DFT results

## fcc metallic silver
PBEsol results
density of states within about 0.2 eV of the Fermi level: 0.263 states/eV per atom
mean Fermi velocity: 14.16 10⁵ m/s
shear modulus (Hill average): 35.14 GPa
Young's modulus (Hill average): 96.05 GPa
elastic constant C11: 145.1 GPa
elastic constant C12: 107.8 GPa
experimental value: shear modulus = 29 GPa (polycrystal, cast block, average over directions, torsion), Young's modulus = 82.7 GPa (isotropic), C11 = 122 GPa (cubic, 298 K), C12 = 93 GPa (single crystal, 300 K)

## LaPb3 [Pm-3m], on the lattice of LaSn3
PBEsol results
remark: doubtful: the k-mesh, or the interpolation on it, may be too coarse
density of states within about 0.2 eV of the Fermi level: 0.655 states/eV per atom
mean Fermi velocity: 5.353 10⁵ m/s

## PdPt3Ir2Si3 [Amm2, no. 38], in the Co2Pt3PdSi3 lattice
PBEsol results
density of states within about 0.2 eV of the Fermi level: 0.487 states/eV per atom

## WTiN2 [P-6m2, no. 187], in the HfWN2 lattice
PW91 results
density of states within about 0.2 eV of the Fermi level: 0.381 states/eV per atom
mean Fermi velocity: 2.047 10⁵ m/s

## MoNbN2 [P63/mmc, no. 194], in the WMoN2 lattice
LDA results
density of states within about 0.2 eV of the Fermi level: 0.313 states/eV per atom

## TaHfSrBaO6 [F-43m, no. 216]
PBEsol results
density of states within about 0.2 eV of the Fermi level: 0.202 states/eV per atom

## fluorite-type nickel disilicide, +2% (001) biaxial strain, out-of-plane dimension fixed
PBEsol results
density of states within about 0.2 eV of the Fermi level: 0.309 states/eV per atom
mean Fermi velocity: 6.819 10⁵ m/s
energy relative to the unstrained cell: 10.29 meV/atom
mean in-plane stress, positive in tension: 6.272 GPa

## PdNiSi2 [Pmn21], -2% biaxial strain in the (100) plane
PBE results
density of states within about 0.2 eV of the Fermi level: 0.245 states/eV per atom
energy relative to the unstrained cell: 6.016 meV/atom
mean in-plane stress, positive in tension: -3.357 GPa

## Ir2PtTiSi4 [Pm, no. 6], uniaxially strained by -1.5% along [001]
PBEsol results
density of states within about 0.2 eV of the Fermi level: 0.422 states/eV per atom
energy relative to the unstrained cell: 1.663 meV/atom
uniaxial stress, positive in tension: -2.408 GPa

## SnSi4CGe4 [R3m, no. 160], 9 GPa
LDA results
density of states within about 0.2 eV of the Fermi level: 0.168 states/eV per atom

## Mn3PdCo3 [R3, no. 146]
PBEsol results
density of states within about 0.2 eV of the Fermi level: 1.431 states/eV per atom
spin polarisation near the Fermi level: -11.98 %
largest spin moment on one atom: 0.704 μB

## osbornite (titanium(III) nitride), ε = +1.5% along [110], all other strain components zero
PBE results
density of states within about 0.2 eV of the Fermi level: 0.435 states/eV per atom
mean Fermi velocity: 6.866 10⁵ m/s
energy relative to the unstrained cell: 2.977 meV/atom
uniaxial stress, positive in tension: 7.508 GPa